First-principles data

## step in which adsorbed MoBr2 and adsorbed H react to give adsorbed MoBr and adsorbed HBr on Mo(111)
rev-vdW-DF2 results
remark: this method missed its lab check; probably too high; no saddle, and the path may rise further; the top lies below the separated reactants or products
energy of the proposed path's top above the separately adsorbed reactants: 2.26 eV

## step in which adsorbed NH3 and adsorbed I react to give adsorbed NH2 and adsorbed HI on Ir(111)
rev-vdW-DF2 results
remark: this method missed its lab check; no saddle, and the path may rise further
energy of the proposed path's top above the separately adsorbed reactants: 2.74 eV

## surface step AlF* + H* → Al* + HF* on the Al/Ir-terminated IrAl(110) surface
rev-vdW-DF2 results
remark: this method missed its lab check; no saddle was found on the path; the top lies below the separated reactants or products
energy of the proposed path's top above the separately adsorbed reactants: 2.52 eV

## elementary step WCl6* + SiH3* → WCl5* + SiH3Cl* on Si-terminated tetragonal WSi2(112)
r2SCAN+rVV10//rev-vdW-DF2 results
remark: the same calculation in rev-vdW-DF2 missed its lab check; no saddle, as the path falls straight to the products
energy of the proposed path's top above the separately adsorbed reactants: 0.11 eV

## Zn(C2H5)_ads + RhCl(CO)2_ads → Zn(C2H5)Cl_ads + Rh(CO)2_ads over Rh(111)
r2SCAN+rVV10//rev-vdW-DF2 results
remark: the same calculation in rev-vdW-DF2 missed its lab check; no saddle was found on the path; the slab's lower magnetic state isn't used; a reactant or product has no intact minimum
energy of the proposed path's top above the separately adsorbed reactants: 0.13 eV

## reaction acac* + HI* → Hacac* + I* on Co(0001), Hacac: acetylacetone (enol), acac: acetylacetonate
r2SCAN+rVV10//rev-vdW-DF2 results
remark: the same calculation in rev-vdW-DF2 missed its lab check; no saddle, as the path falls straight to the products
energy of the proposed path's top above the separately adsorbed reactants: 0.28 eV

## Al(CH3)2Cl* + RuCl2(CO)3* -> Al(CH3)2Cl2* + RuCl(CO)3* on Al-terminated RuAl (100)
rev-vdW-DF2 results
remark: this method missed its lab check; close to its periodic image, so may depend on the cell's size; no saddle, as the path falls straight to the products
energy of the proposed path's top above the separately adsorbed reactants: 0.10 eV

## the reaction Ru(EtCp)2* + O* → Ru(cyclo[C(CHCH3)CHCHCHCH])(EtCp)* + OH* on Ru(0001) precovered with 5.0 O per nm², 1.59 nm² cell
RPBE//rev-vdW-DF2 results
remark: no saddle, and the path may rise further
energy of the proposed path's top above the separately adsorbed reactants: 1.44 eV

## HCl_ads + O_ads -> OH_ads + Cl_ads on RhAl(110) (mixed Al/Rh-terminated)
rev-vdW-DF2 results
remark: this method missed its lab check; no saddle, as the path falls straight to the products; the top lies below the separated reactants or products
energy of the proposed path's top above the separately adsorbed reactants: -0.11 eV